{"compound": "intermetallic Cr5Rh6Ga", "space_group": "Immm, #71", "method": "r²SCAN", "formation energy [eV/atom]": -0.25}
{"compound": "NaBa4B10O18BrF2", "space_group": "P21/c", "method": "r²SCAN", "formation energy [eV/atom]": -2.90}